DFT results

According to GFN1-xTB (tight binding), Mo4SeS7 (Cm) ((001) plane strained biaxially by +2.25%) (remark: doubtful: it relaxed to a cell whose proportions differ from the given one's by over 8%) has a hole mass (harmonic mean over directions) of 1.013 m_e, an energy relative to the unstrained cell of 3.132 meV/atom and a mean in-plane stress, positive in tension of 1.136 GPa. At the PBEsol level, AgLi7O4 (R-3m) shows a hole mass (harmonic mean over directions) of 1.988 m_e, an elastic constant C11 of 84.56 GPa, an elastic constant C12 of 50.07 GPa, an elastic constant C13 of 35.04 GPa and an elastic constant C33 of 86.07 GPa. At the PBEsol level, Na3PaF8 (sodium octafluoroprotactinate(V)) (I4/mmm) (under uniaxial strain of +1.2% in the [001] direction) (remark: doubtful) shows a hole mass (harmonic mean over directions) of 3.095 m_e. At the LDA level, HfGeO4 (hafnium germanate) (P-4m2) (remark: doubtful) shows a hole mass (harmonic mean over directions) of 1.646 m_e. At the PBEsol level, Cs2S3 (Cmc21) (+3.6% shear strain between [010] and [001]) shows a hole mass (harmonic mean over directions) of 2.999 m_e, an energy relative to the unstrained cell of 0.882 meV/atom and a shear stress of 0.239 GPa. At the LDA level, a 2D form of GeS (germanium monosulfide) (uniaxial ΔL/L0 = +1.6% along the in-plane direction orthogonal to a shortest lattice vector) shows a hole mass (harmonic mean over directions) of 0.203 m_e. According to PBE+D3, SnSiO4 (F-43m) (remark: doubtful) has a hole mass (harmonic mean over directions) of 2.137 m_e. At the r²SCAN+D3(BJ) level, 8H-SiC (P63mc) (-4.5% uniaxial strain along [0001], other dimensions held) shows a hole mass (harmonic mean over directions) of 0.522 m_e, an energy relative to the unstrained cell of 40.29 meV/atom and a uniaxial stress, positive in tension of -28.83 GPa. In experiments on unstrained SiC (4H, P63mc), the hole mass is 1 m_e (300 K). According to PBEsol, SiP2O7 (silicon pyrophosphate) (P63/m) ((0001) plane strained biaxially by -1%) has a hole mass (harmonic mean over directions) of 1.862 m_e, an energy relative to the unstrained cell of 1.462 meV/atom and a mean in-plane stress, positive in tension of -1.485 GPa. At the GFN1-xTB (tight binding) level, PbSi4C5 (R3m) ((0001) plane strained biaxially by -3.6%) shows a hole mass (harmonic mean over directions) of 1.520 m_e, an energy relative to the unstrained cell of 46.22 meV/atom and a mean in-plane stress, positive in tension of -17.62 GPa. At the GLLB-SC level, Ag3LiZn2S4 (Imm2) (at a pressure of 5 GPa) shows a hole mass (harmonic mean over directions) of 0.455 m_e. According to PBE+D3(BJ), Cu2GaAlTe4 (I-4) (under uniaxial strain of +2.4% in the [100] direction) has a hole mass (harmonic mean over directions) of 0.115 m_e.